Computed values

DFT (r2SCAN) gives V₂Os (space group I4/mmm, No. 139) a ΔHf of -0.42 eV atom⁻¹.
r²SCAN+D4 gives NbOBr₂F (space group Imm2, No. 44) a ΔHf of -2.10 eV atom⁻¹.